half-monolayer (2×1) phase of O in triply coordinated sites on Mo(110), surface Mo atom (bonded to O and 10 Mo, and to N of the adsorbate; 1.0 Å below the adsorbate-free surface's top heavy atom) beside intact adsorbed SiMe2(NMe2)2, adsorbed at a surface density of 0.89 × 10¹⁴ per cm²
functional: RPBE ΔSCF on r2SCAN+rVV10 geometries
remark: its lab check passed, but had no case like this
Mo 3d5/2 core-electron binding energy (CEBE) from EF on a scale anchored to one measured line: 228.05 eV
Mo 3d5/2 CLS relative to the substrate component: 0.16 eV